[HSE06 (partly with r²SCAN force constants) + T-matrix and Boltzmann transport] beta-Si3N4, gallium-on-silicon substitution (Ga_Si), uncharged, 1 unpaired spin per defect, 1×10^20 defects per cm³, mean over directions (remark: the same calculation in r2SCAN missed its lab check; leaves out scattering by the defect's spin or reorientation; may not be converged in the phonon mesh; this method makes the pure crystal's conductivity far too high): κ_L (300 K, boundary MFP 20 nm) = 16.6 W/m·K, κ_L (300 K, boundary MFP 100 nm) = 29.8 W/m·K, κ_L (300 K, boundary MFP 1000 nm) = 49.5 W/m·K
[r²SCAN + T-matrix and Boltzmann transport] AlSb, molybdenum-on-aluminum substitution (Mo_Al), 1 × 10^20 defects per cm^3, each with charge +1 and 2 unpaired electrons, no phonon scattering by free carriers (remark: this method missed its lab check on dopants that give free carriers; the defect's scattering is probably a little low; leaves out scattering by the defect's spin or reorientation): κ_L (300 K, boundary MFP 20 nm) = 4.62 W/m·K, κ_L (300 K, boundary MFP 100 nm) = 9.88 W/m·K, κ_L (300 K, boundary MFP 1000 nm) = 18.5 W/m·K